First-principles data

crystal	method	remark	result
the reaction HBr* → Br* + H* on Mo(321)	harmonic transition-state theory on RPBE//rev-vdW-DF2	the saddle is mainly another motion than the bond's breaking	log10 of the forward rate constant in s⁻¹ at 200 °C 12.6; log10 of the forward rate constant in s⁻¹ at 300 °C 12.7; log10 of the forward rate constant in s⁻¹ at 400 °C 12.9; log₁₀(k_−1/s⁻¹), reverse step, per site with θ = 1 for each reacting adsorbate, T = 300 °C -11.0; base-10 logarithm of the reactive sticking coefficient at 300 °C -1.3
the reaction Ru(C2H5)(Cp)* → Ru(C2H5)* + (Cp)* on Ru(10-15)	harmonic transition-state theory on RPBE//rev-vdW-DF2	-	log10 of the forward rate constant in s⁻¹ at 200 °C 11.3; log10 of the forward rate constant in s⁻¹ at 300 °C 11.6; log10 of the forward rate constant in s⁻¹ at 400 °C 11.9; log₁₀(k_−1/s⁻¹), reverse step, per site with θ = 1 for each reacting adsorbate, T = 300 °C 7.3